{"formula": "gas-phase reaction InF₃ + HCOOH → In(HCOO)F₂ + HF", "xc": "r2SCAN-D4//ωB97X-D3(BJ)", "remark": "the same calculation in ωB97M-V missed its lab check on activation energies; the saddle lies below the separated products", "activation enthalpy at 298 K (from separated reactants, singlet path) [kJ/mol]": -98.9}
{"formula": "slab model of the orthorhombic Pca21 HfO₂ (010) surface (free-standing, 2 cation layers)", "case": "polarization along c, H₂O adsorbed on both sides, 2 per side per 26 Å² surface cell", "xc": "r2SCAN+rVV10", "remark": "not checked against measurements", "energy relative to the bulk monoclinic (P21/c) phase and free H2O at 0 K [meV per cation]": -32.2, "energy of the crystal that it was cut from relative to the bulk monoclinic (P21/c) phase [meV per cation]": 44.8}
{"formula": "2H-tungsten(IV) selenide", "sg": "#194", "case": "substitutional Pt on the W site", "xc": "DD-RSH-CAM", "distance from the Pt atom to its nearest neighbour, Se (charge +1) [Å]": 2.42, "displacement of the Pt atom from the lattice site (charge +1) [Å]": 0.60, "distance from the Pt atom to its nearest neighbour, Se (charge 0) [Å]": 2.43, "displacement of the Pt atom from the lattice site (charge 0) [Å]": 0.66, "distance from the Pt atom to its nearest neighbour, Se (charge -1) [Å]": 2.42, "displacement of the Pt atom from the lattice site (charge -1) [Å]": 0.67}
{"formula": "alpha-Ti", "sg": "P63/mmc", "case": "Pd on Ti's site", "xc": "r²SCAN", "remark": "the same calculation in PBEsol missed its lab check", "lowest principal value of the elastic dipole (positive if it expands the crystal) [eV]": -3.1, "middle principal value of the elastic dipole (positive if it expands the crystal) [eV]": -3.1, "highest principal value of the elastic dipole (positive if it expands the crystal) [eV]": -3.0}
{"formula": "rock salt ZnO with Mg on 33.3% of the cation sites", "case": "stress-free, one quasi-random Zn32Mg16O48 cell", "xc": "HSE06 on r2SCAN+rVV10 geometries", "remark": "not checked against measurements", "highest filled level relative to the wurtzite phase's (aligned at the anions) [eV]": 0.39, "lowest empty level relative to the wurtzite phase's (aligned at the anions) [eV]": 0.60}
{"formula": "Ru(101̄5) carrying a 1,3-cyclohexadiene adlayer", "case": "1.69 nm² cell, chd: 1,3-cyclohexadiene", "xc": "rev-vdW-DF2", "remark": "at best metastable in rev-vdW-DF2; a forced packing, past saturation", "work function (4.1 per nm²) [eV]": 3.54, "mean Bader charge per adsorbate (4.1 per nm²) [e]": -0.41}
{"formula": "scission of surface-bound CCHCHCHC into surface-bound CHCHCHC and a carbon adatom on Ir(111)", "xc": "RPBE//rev-vdW-DF2", "remark": "not checked against measurements", "reaction energy (each species adsorbed separately) [eV]": 0.73}
{"formula": "Se vacancy in freestanding monolayer InSe", "xc": "HSE06", "remark": "a charge is only barely stable; such values missed their lab check", "transition level above valence band (-1/-2) [eV]": 2.87, "transition level below conduction band (-1/-2) [eV]": -0.61, "transition level relative to the vacuum level (-1/-2) [eV]": -3.56}